Computed values

Within PBEsol on HSE06 geometries, the (Sc_Al + Vac_Al) complex in AlN (q = -2, S = 1/2, approximately C1 symmetry) is found to have a total net spin on aluminum atoms of 0.03 electrons, a total net spin on nitrogen atoms of 0.97 electrons and a total net spin on scandium atoms of 0.00 electrons.

Within DD-PBE0 on HSE06 geometries, the (Hf_Al + Vac_O) complex in corundum (Al2O3) (q = 0, S = 1/2, approximately C1 symmetry) is found to have a total net spin on aluminum atoms of 0.23 electrons, a total net spin on hafnium atoms of 0.53 electrons and a total net spin on oxygen atoms of 0.23 electrons.